Computed values

## FeGa2 in Fddd
DFT-PBE results
enthalpy of formation: -0.10 eV per atom

## LiGdW2B6 in Pm
DFT (r2SCAN) results
maximum magnetic moment on an individual atom: 7.00 Bohr magnetons
saturation magnetic polarisation Js: 0.00 T
absolute spin polarisation at the Fermi level: 0.0 %
energy of the lowest non-ferromagnetic order relative to the ferromagnetic state: -1 meV per magnetic atom

## LuBr2F in P63/mmc
r²SCAN+rVV10 results
crystal density: 6.43 g/cm^3
decomposition energy (negative if stable): 33 meV per atom
crystal binding energy relative to isolated atoms: 4.94 eV per atom

## V4MoGaC4 in P-6m2, no spin
DFT (r2SCAN) results
volume: 10.4 Å³ per atom